Calculated properties

According to DFT (r2SCAN), AgMoO3 in No. 221 has a cell volume per atom of 11.8 Å³/atom.
At the DFT (r2SCAN) level, Hf6C5 in No. 12 (NM calculation) shows a ΔEf of -1.04 eV atom⁻¹.
At the DFT (r2SCAN) level, CaPdF6 in No. 148 shows a computed E_gap of 2.68 eV.
At the DFT (r2SCAN) level, Ba3HgNb2O9 in P-3m1 shows an incompressibility of 135 GPa.
At the DFT (r2SCAN) level, PaPt3 in No. 221 (remark: the magnetic order is undecided) shows a maximum atomic magnetic moment μ_max of 0.70 μB, a volume magnetization μ0M of 0.16 T, a modulus of the electron spin polarization P(EF) of 96 % and an E(lowest non-FM order) − E(FM) of 0.0 meV per magnetic atom.
According to r2SCAN+rVV10, Cs2Cd2Te2S(111) surface in No. 12 has a surface energy σ of 0.30 J m⁻².
At the DFT (r2SCAN) level, HfAs2O7 in No. 5 shows an incompressibility of 91 GPa.
According to DFT (r2SCAN), AuAl7W12O48 in No. 1 has a calculated density of 5.34 g/cm³, a formation energy ΔEcp relative to the most competing phases of 42 meV/atom and an E_coh of 6.28 eV atom⁻¹.
According to DFT (r2SCAN), Al3HS4 in No. 5 has a computed E_gap of 2.70 eV.
At the the Bethe-Salpeter equation (on r2SCAN's bands) level, Cs2AgYCl6 in No. 225 shows an Eb^BSE (lowest singlet exciton) of 1.682 eV, an energy of the first bright exciton relative to the lowest singlet exciton of 692 meV, an offset above S1 of the lowest singlet exciton that is not optically dark of 692 meV, a total oscillator strength per unit volume of the lowest-energy bright exciton of 1.20 per nm³, a first bright exciton's oscillator strength in its most strongly absorbed polarisation of 1.2 per nm³ and an exciton singlet–triplet splitting of 396.7 meV.
At the DFT (r2SCAN) level, BaSc15C10 in No. 229 (remark: the magnetic order is undecided) shows a magnetic moment per atom of 0.04 μB per atom.
According to DFT (r2SCAN), Pt2Nb14N13 in No. 166 has a calculated density of 9.40 g/cm³, a formation energy ΔEcp relative to the most competing phases of 46 meV/atom, an E_coh of 6.88 eV atom⁻¹ and an electronic DOS g(EF) of 0.16 per eV per atom.
According to r2SCAN+rVV10, CsKIn2F6 in No. 31 has an incompressibility of 35 GPa.
At the DFT (r2SCAN) level, Ni2VPb in No. 59 shows a calculated density of 9.20 g/cm³, an E_coh of 4.14 eV atom⁻¹ and an electronic DOS g(EF) of 0.587 per eV per atom.
At the G0W0@r2SCAN (with r2SCAN's spin-orbit coupling added) level, AsON in No. 24 shows a computed smallest direct gap from G0W0 with spin-orbit coupling of 5.45 eV and a computed G₀W₀+SOC gap difference Eg(direct) − Eg(fundamental) of 0.88 eV.
According to r2SCANh, Na2ZnNiO4 in No. 13 has a ΔEf of -1.46 eV atom⁻¹.
At the DFT (r2SCAN) level, ZrGa2Ge(010) surface in No. 63 shows a work function Φ of 4.98 eV.
According to DFT (r2SCAN), TiRuOsAl in F-43m has a magnetic moment per atom of 0.00 μB per atom.
At the r2SCAN+U level, TiVO3 in No. 161 shows a magnetic moment per atom of 0.00 μB per atom.
At the DFT (r2SCAN) level, RbZn2VMoO8 in C2/c shows a cell volume per atom of 18.2 Å³/atom.
At the DFT (r2SCAN) level, Pr3Cu3Sb4(110) surface in No. 220 shows a r2SCAN molecular adsorption energy of CH4 of -0.28 eV.
According to r2SCAN+U, Fe2W2MoO12 in No. 15 has a calculated density of 4.26 g/cm³ and a formation energy ΔEcp relative to the most competing phases of 30 meV/atom.
According to DFT (r2SCAN), Ca2PbZrO6 in R-3 has a cell volume per atom of 14.1 Å³/atom.
At the hybrid DFT (HSE06) level, BaHf(BO3)2 in R-3c shows a computed E_gap of 6.59 eV.